| Crystal | Symmetry | Theory | N(EF) [per eV per atom] |
|---|---|---|---|
| ordered Ta0.25Nb0.75N | P-6m2 | r2SCAN | 0.05 |
| Pd2IrSbTe2 | Pnma | r2SCAN | 0.462 |
| CuLaNa2Si5Sr3Zn4 | R3m | r2SCAN+rVV10 | 0.21 |
| B2 ruthenium monosilicide | - | r2SCAN | 0.117 |
| AlCsGePd2 | P4/nmm | r2SCAN+rVV10 | 0.57 |